Simulation summary

aqueous complex formation ([Ni(H2O)6]^2+ + C9H6NO^- = [Ni(C9H6NO)(H2O)4]^+ + 2 H2O), ligand, in any protonation state: 8-hydroxyquinolinate by ωB97M-V/SMD//B3LYP-D4 with 12 explicit outer waters (remark: this method missed its lab check; the method's mean absolute error on like measurements is 1.8 log units) -> log10 of the binding constant at 25 °C 13.3, standard Gibbs energy of reaction at 25 °C -75.9 kJ/mol
amorphous InGaZnO4 of low density (4.75 g/cm³), O atom (bonded to 2 In and 2 Zn; 3.12 Å from the defect) at interstitial H (charge -1; as a hydroxyl; nearest metals In at 2.5 Å, Zn at 2.6 Å, In at 2.8 Å, Zn at 2.8 Å and Zn at 2.8 Å) by r2SCAN meta-GGA (remark: such values missed their lab check; a learned potential made the glass; metals trap two of the electrons, and in HSE06 such forms are almost never as stable as charge +1; includes a lasting rearrangement of the glass) -> quadrupole coupling C_Q of ¹⁷O 2.57 MHz, field-gradient asymmetry η 0.75
B_Si at a Si dangling-bond site backed by three O atoms near the SiO2/4H-SiC{0001} interface, 4.6 Å inside the amorphous SiO2 layer from interface 1, which it forms with the Si face ((0001)) of 4H-SiC by HISS (remark: one site in one model; shallow levels aren't counted) -> stable charge across the gap of 4H-SiC 0.00 e
gas-phase ion-pair formation e⁻ + NiCl2(NCMe) → NiCl(NCMe)⁺ + Cl⁻ + e⁻, NCMe: acetonitrile by B2GP-PLYP-D3(BJ)//ωB97X-D3(BJ) (remark: not checked against measurements) -> thermochemical threshold energy at 0 K 7.17 eV
amorphous In-Ga-Zn-O (In:Ga:Zn = 4:2:3), H atom (of a hydroxyl; nearest O at 0.971 and 2.55 Å; its O has In at 2.22 Å (which has 6 O), In at 2.29 Å (6 O), In at 2.36 Å (7 O)) at interstitial H (charge +1; as a hydroxyl; nearest metals In at 2.7 Å, Ga at 2.7 Å, In at 2.8 Å, In at 2.8 Å and Ga at 3.2 Å) by LAK on r²SCAN geometries (remark: such values missed their lab check, which had only other elements; a learned potential made the glass) -> quadrupole coupling C_Q of ²H 0.287 MHz, field-gradient asymmetry η 0.03
pair of neutral Ti and Pd atoms in vacuum, lowest-energy electronic solution found, vs. two non-interacting atoms by scalar-relativistic LDA (remark: not checked against measurements) -> interaction energy (2 Å apart) -3.994 eV
pair of neutral Mg and Hf atoms in vacuum, lowest state found, V(r)/(Z_1Z_2e²/4πε_0r) by scalar-relativistic r²SCAN (remark: not checked against measurements) -> screening function (0.25 Å apart) 0.165, screening function (0.3 Å apart) 0.126, screening function (0.35 Å apart) 0.0977, screening function (0.4 Å apart) 0.0773, screening function (0.45 Å apart) 0.0621, screening function (0.5 Å apart) 0.0502
aqueous Ga(OH)2(H2O)-OGa(OH)2(H2O) + NH3 reaction (Ga–O cleavage, Ga2O3 cluster model), explicit solvation by 3 further H2O, 1 mol dm⁻³ etchant, mechanism in which the metal first coordinates the new ligand by r²SCAN-D4/SMD//B3LYP-D4 (remark: this method missed its lab check; the change with temperature is unreliable; the metal has fewer neighbors than in many solids, so may react far more easily than its film; the metal may hold too few waters; ωB97M-V's barriers on metals are below measured ones; forms with a further bridge, which can be much lower, were left out) -> log10 of the Eyring rate per bond in s⁻¹ (80 °C, 1 mol/L of etchant) 6.9
the gas-phase silylation MoO2F2 + SiH2Cl2 → MoO2(SiHCl2)F + HF by r²SCAN-D4//ωB97X-D3(BJ) (remark: not checked against measurements; a species has a lower, rearranged form) -> reaction enthalpy at 298 K 130.6 kJ/mol
asymmetric 27.8° grain boundary (2 -8 7)/(-10 4 1) (Σ13) in L12 Al3Sc by r2SCAN meta-GGA -> excess volume per area 0.38 Å, shortest Al-Al distance 2.57 Å, shortest Al-Sc distance 2.72 Å, shortest Sc-Sc distance 2.93 Å
TiN(111), with a full layer of O in the places of the next N, and H on one O in three, surface Ti atom (bonded to 3 O, and to 2 O of the adsorbate; 0.9 Å above the adsorbate-free surface's top heavy atom) beside reacted H2O2 (split into 2 × OH (on Ti)), coverage 1.08 per nm² by r²SCAN on r²SCAN+rVV10 geometries (remark: an idealized termination; other products may be lower) -> Bader charge of Ti (ground state) 2.27 e, Bader charge of Ti (with the core hole, counting its charge) 1.91 e
dissociative attachment process e + GeCl2I → I + GeCl2⁻ in the gas phase by ωB97M-V//ωB97X-D3(BJ) (remark: not checked against measurements) -> thermochemical threshold energy at 0 K -0.77 eV
formation of the GaH⁺/NH2⁻ ion pair in electron collisions with free GaH(NH2) molecules by B2GP-PLYP-D3(BJ)//ωB97X-D3(BJ) (remark: not checked against measurements) -> thermochemical threshold energy at 0 K 9.92 eV
gas-phase reaction MoOF4 + SiH(OSiH3)3 → MoH(OSi(OSiH3)3)F4, second reactant: a molecular model of a hydride; surface modeled: silica by ωB97M-V//ωB97X-D3(BJ) -> Eckart tunneling factor at the highest transition state (100 °C) 1, Eckart tunneling factor at the highest transition state (200 °C) 1, Eckart tunneling factor at the highest transition state (300 °C) 1, Eckart tunneling factor at the highest transition state (400 °C) 1
otherwise H-terminated Si(110), band of the bend of SiH bonded to three Si (4 modes per cell) at the reacting site after the step Cl* + H* → HCl(g) (at two bonded surface atoms (Si-Cl and Si-H)), cell covering 1.3 square nanometres by r²SCAN+rVV10 (remark: not checked against measurements; this method's intensities are noisy on Si and Ge, and weak ones by twofold or more; the product may have lower forms) -> infrared intensity (per cell, field normal to the surface) 2.2 km/mol
bare W(110) surface, tetrakis(dimethylamido)hafnium adsorbed on a full inhibitor layer of diethyl sulfide (bound by Et2S → C2H5S* + C2H5*; 2.7 per nm²), less one molecule per cell,, cell footprint 1.48 nm² by r²SCAN+rVV10 -> shortest distance from the molecule's H to the surface's W 2.70 Å, height of the precursor's Hf above the undisturbed layer's top heavy atom 1.8 Å, net Bader charge of the adsorbed molecule -0.04 e